First-principles data

Calculations on YSc2In2N5 (Imm2) ((001) plane strained biaxially by +2%) with DFT-r2SCAN yield a longest Sc bond length in the first coordination shell of 2.388 Å and a strain perpendicular to the (001) plane of -0.998 %.